First-principles data

o-HfO2 in Pca21, No. 29, C-F pair (C(O)–F(O)), charge +2, spin 1/2, on the O site with 3 Hf at a mean 2.10 Å and the O site with 3 Hf at a mean 2.10 Å, about C1 symmetry, nucleus: O with 4 Hf at 2.12 to 2.23 Å, 4.61 Å from the atom with the most spin by DD-PBE0 on HSE06 geometries (remark: the electron may be partly the host's own) => isotropic ¹⁷O hyperfine coupling a -7.14 MHz, axial ¹⁷O hyperfine coupling b (A∥ = a + 2b) -1.46 MHz, quadrupole coupling eQVzz/h of ¹⁷O -1.55 MHz, net spin on the atom (in its Voronoi cell) 0.009 electrons